DFT results

cassiterite (stannic oxide), aluminum-on-tin substitution (Al_Sn), charge +1, spin 1, about C1 symmetry, nucleus: Sn with 6 O at 2.03 to 2.25 Å, 2.25 Å from the atom with the most spin, mean of 2 alike by r²SCAN on HSE06 geometries (remark: the isotropic part lacks core polarization) => isotropic ¹¹⁹Sn hyperfine coupling a 61.6 MHz, axial ¹¹⁹Sn hyperfine coupling b (A∥ = a + 2b) 2.42 MHz
c-elemental silicon, nitrogen–tin defect pair (N_Si–Sn_Si), charge 0, spin 1/2, about C3v symmetry, nucleus: Sn with 3 Si at 2.54 Å and 1 N at 2.84 Å, part of the defect and with the most spin by r²SCAN on HSE06 geometries (remark: the isotropic part lacks core polarization) => isotropic ¹¹⁹Sn hyperfine coupling a -2212 MHz, axial ¹¹⁹Sn hyperfine coupling b (A∥ = a + 2b) -291 MHz
InGaZnO₄ (indium gallium zinc oxide) (P2/m), tin–fluorine defect pair (Sn_Ga–Fᵢ), Ga and Zn ordered in rows, charge +1, spin 1/2, about Cs symmetry, nucleus: Sn with 5 O at 2.01 to 2.11 Å and 1 F at 2.07 Å, part of the defect, 4.28 Å from the atom with the most spin by DD-PBE0 on HSE06 geometries (remark: the isotropic part lacks core polarization) => isotropic ¹¹⁹Sn hyperfine coupling a 21.2 MHz, axial ¹¹⁹Sn hyperfine coupling b (A∥ = a + 2b) -0.86 MHz
alpha-quartz silicon dioxide, carbon–tin defect pair (C_O–Sn_Si), charge +1, spin 1/2, about C1 symmetry, nucleus: Sn with 2 O at 1.97 to 2.30 Å, part of the defect, 3.03 Å from the atom with the most spin by DD-PBE0 on HSE06 geometries (remark: this charge is never the stable one; the isotropic part lacks core polarization) => isotropic ¹¹⁹Sn hyperfine coupling a -64.2 MHz, axial ¹¹⁹Sn hyperfine coupling b (A∥ = a + 2b) -32.3 MHz